{"compound": "V5Sb (vanadium antimonide)", "space_group": "#65", "method": "DFT-r2SCAN", "single-crystal elastic constant C11 [GPa]": 267, "single-crystal elastic constant C12 [GPa]": 97.8, "single-crystal elastic constant C13 [GPa]": 103, "single-crystal elastic constant C22 [GPa]": 249, "single-crystal elastic constant C23 [GPa]": 97.4, "single-crystal elastic constant C33 [GPa]": 229}
{"compound": "calcite-type gallium borate", "method": "DFT-r2SCAN", "single-crystal elastic constant C11 [GPa]": 457, "single-crystal elastic constant C12 [GPa]": 167, "single-crystal elastic constant C13 [GPa]": 113, "single-crystal elastic constant C33 [GPa]": 297, "single-crystal elastic constant C44 [GPa]": 93.4, "single-crystal elastic constant C14 [GPa]": 16.8}